RPBE gives the O-H pair (O_{N}–H_{i}) in h-BN (space group P63/mmc, No. 194) (at the measured lattice, charge 0, Cs symmetry, local vibrational mode: the only one, mainly a stretch of B-H) a wave number within the harmonic approximation of 2622 cm⁻¹.
r2SCAN+rVV10 gives the band of the antisymmetric deformation of CH3 bonded to N (12 modes per cell) at the reacting site after the step Ge-H* + Hf(NMe2)4 → Ge-Hf(NMe2)3* + HNMe2 on dimerized Ge(100) slab (2×1 reconstruction, one terminal H per dimer atom) (in-plane cell area of 1.3 nm²) (remark: not checked against measurements; the product may have lower forms) an infrared band strength per cell for out-of-plane polarisation of 22 km/mol.
harmonic transition-state theory on r2SCAN+rVV10//rev-vdW-DF2 gives the reaction Ru(C2H5)Cp(CO)2* → Ru(C2H5)(CO)2* + (Cp)* on Ru(0001) precovered with 10.1 O per nm² (in-plane cell area 1.59 nm²) (remark: the same calculation in rev-vdW-DF2 missed its lab check on clean surfaces' barriers; a lower path may have been missed; DFT didn't follow the whole path; may be too fast, as any rise to the separated fragments isn't counted) a log₁₀ of the forward rate constant kf (s⁻¹) at 200 °C of -6.1, a log₁₀ of the forward rate constant kf (s⁻¹) at 300 °C of -2.3, a log₁₀ of the forward rate constant kf (s⁻¹) at 400 °C of 0.3 and a log10 of the reactive sticking probability at 300 °C, assuming no blocking by the layer of -7.3.
harmonic transition-state theory on r2SCAN+rVV10//rev-vdW-DF2 predicts that the reaction CCCHCCF2* → CCCHCCF* + F* on Al/Cu-terminated θ-CuAl2(101) (remark: the same calculation in rev-vdW-DF2 missed its lab check on barriers; the saddle has no imaginary mode on a rigid slab) has a log₁₀ of the forward rate constant kf (s⁻¹) at 200 °C of 6.9, a log₁₀ of the forward rate constant kf (s⁻¹) at 300 °C of 7.8, a log₁₀ of the forward rate constant kf (s⁻¹) at 400 °C of 8.5 and a log10 of the backward rate constant in site⁻¹ s⁻¹ at 300 °C and unit coverages of -7.3.
rev-vdW-DF2 predicts that CHCCHCH2CHC(ads) on Pt(111) has a total net Bader charge summed over the adsorbate atoms of -0.23 e, a ΔΦ (after minus before adsorption) at one adsorbate per 1.29 nm² of -0.99 eV and a highest adsorbate normal-mode frequency (harmonic approximation) of 3036 cm⁻¹.
LC-ωPBE-D3(BJ)/SMD//B3LYP-D4 predicts that the aqueous cleavage of the Si-N bond of Si(OH)3-NHSiH3 (a cluster model of silicon nitride) by F⁻ (4 further explicit waters, etchant at 1 mol/L, an alternative to the lowest path found, associative path) (remark: this method missed its lab check; ωB97M-V's Si-N barriers are far below those from measured etch rates) has a ΔG‡ at 25 °C (maximum rise in G from the reactants or any prior minimum) of 62.5 kJ mol⁻¹.
rev-vdW-DF2 gives the band of the Si-O stretch of OH bonded to Si (mixed with the bend of OH bonded to Si; motion of the slab's own bonds; the higher in wavenumber of 2 such; 2 modes per cell) at the reacting site after the step O-H* + Hf(MeCp)2Me(OMe) → O-Hf(MeCp)2Me* + MeOH on α-cristobalite SiO2(101) with 4.9 single silanols per nm² (1.6 nm² cell) (remark: not checked against measurements; the product may have lower forms) an infrared band strength per cell for out-of-plane polarisation of 3.0 km/mol.
r²SCAN predicts that the Y-H pair (Y_{Zr}–H_{i}) in zircon-type ZrSiO4 (ground-state configuration in each charge state) (remark: the pair may not be bound; not checked against measurements) has an algebraically smallest eigenvalue of Pij, the elastic dipole tensor, in the -2 charge state with EF at the valence-band edge (positive if the crystal expands) of 10.0 eV, an elastic dipole tensor, middle principal component, q = -2, EF at VBM, positive if the defect expands the lattice of 16.6 eV and a largest eigenvalue of the defect force-dipole tensor at charge -2, with the Fermi level at the valence band edge (positive when the defect expands the lattice) of 25.3 eV.
LDA on rescaled PBEsol geometries predicts that the loosely packed step along the [11-2] direction on the (111) facet of CoSi2 (fluorite structure, unreconstructed, single-layer step) (remark: the same calculation in r2SCAN+rVV10 missed its lab check) has a step-edge energy per unit length normalised by that of the close-packed B-type edge (triangular microfacet) of 1.18 and an E_step per unit length (extrapolated to L → ∞ from terrace widths L = 5.6–13.1 Å) of 213.5 meV/Å.
DD-RSH-CAM predicts that interstitial Ar in YAl3N4 (space group Cm) (an ordered alloy) (remark: the guest may have taken a host atom's site; this charge state isn't settled) has a distance between Ar and its nearest neighbor Al in the +3 charge state of 2.75 Å and a distance between Ar and its nearest neighbor Al in the -2 charge state of 2.55 Å.
HSE06 on r2SCAN geometries gives an O atom (bonded to 2 In and 1 Ga; 3.52 Å from the defect) at an O vacancy (charge +2; the missing O was bonded to 2 Ga and 1 Zn; nearest metals Ga at 1.8 Å, Zn at 1.9 Å, Ga at 2.7 Å, Ga at 2.7 Å and Ga at 3.4 Å) in amorphous multicomponent oxide with In, Ga and Zn cations in a mole ratio of 2:1:1 (remark: such values missed their lab check; a learned potential made the glass) a ¹⁷O QCC (C_Q) of -4.18 MHz.
r²SCAN predicts that an O atom (of a hydroxyl; neighbours Ga at 1.92 Å (which has 4 O), Ga at 1.95 Å (5 O); H at 0.993 Å; 0.99 Å from the defect) at interstitial H (charge +1; as a hydroxyl; nearest metals Ga at 2.3 Å, Ga at 2.4 Å, Ga at 2.7 Å, Ga at 2.9 Å and Ga at 3.0 Å) in amorphous Ga-Zn-O with Ga:Zn = 5:1 (remark: such values missed their lab check; a learned potential made the glass) has a ¹⁷O QCC (C_Q) of 5.92 MHz and an asymmetry ηQ of the quadrupole coupling tensor of 0.41.
LDA on PBEsol geometries predicts that randomly distributed substitutional Ru on Ni sites in NiAl (space group Pm-3m, No. 221) (6.1 defects per 100 lattice sites, i.e. 12% of the Ni sublattice) has an electronic density of states at the Fermi energy, N(EF) of 0.44 states/(eV atom).
PW6B95-D3(BJ)//ωB97X-D3(BJ) predicts that the gas-phase silylation reaction CuI + SiHCl3 → Cu(SiCl3) + HI (remark: not checked against measurements) has a H(products) − H(reactants) at 298 K of 90.9 kJ mol⁻¹.
r²SCAN predicts that polar orthorhombic ZrO2 (space group 29) with cation-site Ca at 6.25% and compensating O vacancies on 3.12% of the O sublattice (film orientation (001), biaxial strain +2%, alloy model: one Zr30Ca2O62 SQS, domain state: single, tensor axes: 1 = long axis, 3 = P direction from the fluorite reference) (remark: not checked against measurements; the polar phase is strongly distorted) has a piezoelectric constant e31 of -1.08 C/m², a piezoelectric constant e32 of -5.93 C/m², a piezoelectric constant e15 of -0.16 C/m² and a piezoelectric constant e24 of 1.38 C/m².
RPBE gives lateral F diffusion within the coincidence-lattice interface of Cu(111) on N-terminated TiN(111) (4:3 lattice match, 30° rotation, strains of -2.4% and -2.4% in TiN) (remark: the same calculation in r2SCAN missed its lab check; an idealized interface) a diffusion activation energy along [-101], including any defect formation of 0.57 eV and a diffusion activation energy along [1-21], including any defect formation of 0.57 eV.